Simulation summary

Pd3In2Ga2 [Immm] | r2SCAN | ρλ along the worst axis: 19.3 ×10⁻¹⁶ Ω m²
LaPt4In [Cmmm] | r2SCAN | ρλ along the worst axis: 20.2 ×10⁻¹⁶ Ω m²
Ba$_2$SrZn$_2$ [P4/mbm] | r2SCAN | nearest-neighbour Ba–Zn distance: 3.50 Å | nearest-neighbour Sr–Zn distance: 3.63 Å
AuSc$_3$Si$_3$ [C2/m] | r2SCAN | cell volume per atom: 17.9 Å3/atom
Al$_2$O$_5$Sn [Cmcm] | r2SCAN | electron mass parallel to the c-axis: 0.36 mₑ | a-axis electron effective mass: 0.42 mₑ | m$_e$*[010]: 0.49 mₑ
MgNiRhSb [F$\bar{4}$3m] | r2SCAN | absorptive part of the interband relative permittivity at 0.5 eV: 16 | absorptive part of the interband relative permittivity at 0.75 eV: 6.5 | absorptive part of the interband relative permittivity at 1 eV: 7.4 | absorptive part of the interband relative permittivity at 1.25 eV: 6.6 | absorptive part of the interband relative permittivity at 1.5 eV: 7.2 | absorptive part of the interband relative permittivity at 2 eV: 11
At$_2$Ge [R$\bar{3}$m] | r²SCAN+rVV10 shifted to the HSE06 gap | computed absorption onset relative to the band gap: 0.31 eV | energy at which direct absorption first reaches 10 per micrometre: 2.52 eV | α$_{dir}$(589 nm): 1.1 per μm | theoretical maximum power conversion efficiency of a 0.5 μm thick solar cell from direct absorption: 20.0 %
Ga$_3$La$_2$Rh [Cm] | r2SCAN | absorptive part of the interband relative permittivity at 0.5 eV: 77 | absorptive part of the interband relative permittivity at 0.75 eV: 59 | absorptive part of the interband relative permittivity at 1 eV: 39 | absorptive part of the interband relative permittivity at 1.25 eV: 32 | absorptive part of the interband relative permittivity at 1.5 eV: 27 | absorptive part of the interband relative permittivity at 2 eV: 19
GaNSc$_2$Ti [P4/mmm] | r2SCAN | electric field gradient V$_{zz}$ at Sc: -6.92 ×10²¹ V/m² | quadrupole asymmetry parameter for scandium: 0.21 | unsigned quadrupole coupling constant (QCC) of Sc: 36.8 MHz | highest Sc NQR frequency: 7.85 MHz | electric field gradient V$_{zz}$ at Ti: -10.8 ×10²¹ V/m² | quadrupole asymmetry parameter for titanium: 0.00
F$_3$HK$_2$Mg [Immm] | r²SCAN shifted to the HSE06 gap | energy at which direct absorption first reaches 1 per micrometre: 7.20 eV | computed absorption onset relative to the band gap: 0.86 eV | energy at which direct absorption first reaches 10 per micrometre: 7.82 eV | α$_{dir}$(589 nm): 0.00 per μm | theoretical maximum power conversion efficiency of a 0.5 μm thick solar cell from direct absorption: 0.0 %
CsTlAg2Br4 [I222] | r²SCAN shifted to the HSE06 gap + spin-orbit coupling | refractive index n (λ → ∞): 1.99 | high-frequency dielectric constant: 3.96 | n at 589 nm: 2.07 | zero-frequency electronic birefringence Δn(0): 0.096 | Δn at 589 nm: 0.102 | Abbe number (ν$_d$): 17
BiIn$_3$Te$_2$ [I4/mmm] | r²SCAN+rVV10 | incompressibility: 50 GPa
In$_2$Pd$_4$Y$_3$ [C2/m] | r2SCAN | absorption cross section per particle volume (C$_{abs}$/V) for a small sphere immersed in water, 400 to 700 nm: 26 μm²/μm³ | absorption cross section per particle volume (C$_{abs}$/V) for a small sphere immersed in water, 700 to 1350 nm: 6.0 μm²/μm³
N$_3$Y$_2$Zr$_2$ [C2/m] | r2SCAN | average imaginary part of the interband relative permittivity (800–2500 nm): 26
Co$_3$F$_{12}$Na$_5$ [P$\bar{6}$2m] | r²SCAN+U | orbital-resolved DOS at E$_F$ for Co 3d (eV⁻¹ per Co atom): 2.75 | orbital-resolved DOS at E$_F$ for F 2p (eV⁻¹ per F atom): 0.11
Eu2GdSbO6 [I4/m] | r2SCAN | VB1–VB2 splitting in the spin channel of the VBM: 0.00 eV